Calculated properties

crystal; symmetry; system; functional; remark; result
HfMoV2O8; #21; 2 + 2 superlattice; PBEsol; -; "D(E) averaged from about 0.4 eV below to about 0.4 eV above EF 0.552 states/eV per atom; spin polarization near the Fermi level 77.44 %; maximum local spin moment 1.547 μ_B"
CrNi3; #59; -; r2SCAN; not the ground state; "D(E) averaged from about 0.4 eV below to about 0.4 eV above EF 1.304 states/eV per atom; spin polarization near the Fermi level 47.94 %; maximum local spin moment 2.381 μ_B"
BaLaAl2Si2; P6/mmm; 2 + 2 superlattice; PBEsol; -; D(E) averaged from about 0.4 eV below to about 0.4 eV above EF 0.531 states/eV per atom
TaNbC; P3m1; -; SCAN; -; D(E) averaged from about 0.4 eV below to about 0.4 eV above EF 0.319 states/eV per atom